Simulation summary

According to rev-vdW-DF2, the band of the O-H stretch of hydrogen-bonded OH bonded to Si (one mode per cell) at the reacting site after the step O-HfI3* + NH3 → O-HfI2(NH2)* + HI (earlier: HfI4 binds at O-H and loses I as HI) on α-cristobalite SiO2(101) with 4.9 single silanols per nm² (1.6 nm² cell) (remark: not checked against measurements; the product may have lower forms) has an out-of-plane IR intensity per cell of 330 km/mol.
According to DFT-PBEsol, the band of the Hf-Cl stretch of Cl bonded to Hf (mixed with the motion of the slab's own bonds; 2 modes per cell) at the reacting site after the step O-H* + HfCl4 → O-HfCl3* + HCl on Si(111)–OH at 100% coverage of the Si atop sites (1.2 nm² cell) (remark: not checked against measurements; an idealized termination; the product may have lower forms; less sure, as it couples to atoms that were held; rough, from few k-points) has an absolute IR intensity A per cell (E ∥ surface, both directions summed) of 150 km/mol.